## a-SiO2 with 4.1 OH/nm², etch step (*O)2SiF(OH) + HF(g) + NH3(g) → (*O)2SiF2 + H2O(g) + NH3(g) (HF replacing OH, with NH3 as the proton's relay), initial bond lengths at one Si site: Si–F 1.59 Å, Si–O 1.59, 1.61, 1.63 Å, cell area 1.45 nm²
r2SCAN+rVV10 results
remark: not checked against measurements; a proton is already shared or passed in the adsorbed state; one patch of a glass that a learned potential made; one site of one small amorphous model; the reference surface relaxed to a lower form; the surface is metastable, as it has a lower form
total adsorption energy of both molecules before reaction, negative if bound: -1.74 eV

## monoclinic HfO2 (No. 14), F–La complex (F_O–La_Hf), +1 charge state, spin-1/2, at the O site with 3 Hf neighbors at an average distance of 2.08 Å, near-C1 symmetry
r2SCAN on HSE06 geometries results
total spin population on the F atoms: 0.00 electrons
total spin population on the Hf atoms: -0.03 electrons
total spin population on the La atoms: 0.03 electrons
total spin population on the O atoms: 1.00 electrons

## amorphous InGaZnO4 with a surface OH density of 6.9 nm⁻², band of the symmetric Si-C stretch of CH3 bonded to Si (one mode per cell) at the reacting site before the step O-H* + O-SiMe2(NMe2)* → (O)2SiMe2* + HNMe2 (earlier: SiMe2(NMe2)2 binds at O-H and loses NMe2 as HNMe2), in-plane cell area of 1.2 nm²
r2SCAN+rVV10 results
remark: not checked against measurements; one small patch, and a learned potential made the glass
IR band intensity per simulation cell (electric field along the surface normal): 1.1 km/mol

## initially clean α-Al2O3(1-102) slab in which 4.1 oxygen atoms per nm² have each been exchanged for 2 F, surface area of 1.22 nm² per cell
r2SCAN+rVV10 results
remark: a rebuilt layer, which a real surface needn't reach; from a provisional projection
initial-state average ICOHP of the back bonds to O left unbroken, for surface Al that gains 1 added F neighbours: -4.70 eV
⟨ICOHP⟩ of intact Al–O backbonds, after modification, surface Al with 1 added F: -4.79 eV

## amorphous In-Ga oxide (In:Ga = 1:2), Ga atom (bonded to 6 O; to 4 O without the defect; 2.92 Å from the defect) at interstitial H (charge +1; as a hydroxyl; nearest metals Ga at 2.3 Å, Ga at 2.7 Å, In at 2.7 Å, Ga at 2.8 Å and Ga at 2.9 Å)
HSE06 on r2SCAN geometries results
remark: such values missed their lab check; a learned potential made the glass; includes a lasting rearrangement of the glass
⁷¹Ga quadrupolar coupling constant C_Q: -11.9 MHz

## Ge(110), with one F on each top Ge atom, etch step (*Ge)GeF3 + HF(g) → *GeH + GeF4(g) (HF breaking the last Ge-Ge back bond; once the site has reacted with 2 F2), 1.36 nm² cell
r2SCAN+rVV10 results
remark: may include the relief of strain in an etched pit; other bonds change too
interatomic distance between the newly bonded Ge and H atoms in the product: 1.53 Å

## RuCl4* on Cl-precovered Ru(0001), 5.9 Cl nm⁻², in-plane cell area 1.02 nm²
rev-vdW-DF2 results
remark: this method missed its lab check on clean surfaces; an adsorbed state may be short-lived; it may split as it lands
ΔE_ads relative to the clean surface (positive = weaker adsorption): 3.24 eV

## gaseous InMe3(py), name: trimethyl(pyridine)indium
binary-encounter-Bethe (BEB) theory on G0W0 levels//ωB97X-D3(BJ) results
remark: not checked against measurements
rate coefficient for ionization by electron impact (Maxwell–Boltzmann distribution, k_BT_e = 2 eV): 1e-15 m³/s
rate coefficient for ionization by electron impact (Maxwell–Boltzmann distribution, k_BT_e = 3 eV): 7.1e-15 m³/s
rate coefficient for ionization by electron impact (Maxwell–Boltzmann distribution, k_BT_e = 5 eV): 4.2e-14 m³/s
rate coefficient for ionization by electron impact (Maxwell–Boltzmann distribution, k_BT_e = 10 eV): 2e-13 m³/s